First-principles data

crystal & case & method & average gallium–fluorine bond length [angstrom] & average Ga–OH₂ bond length [angstrom] & number of hydrogen bonds accepted from the solute by outer-shell water molecules & number of solute–outer water hydrogen bonds with the solute as acceptor \\
\hline
[GaF$_5$(H$_2$O)]2- in aqueous media & octahedral, singlet & B3LYP-D4/C-PCM with 12 explicit outer waters & 1.919 & 2.079 & 2 & 9 \\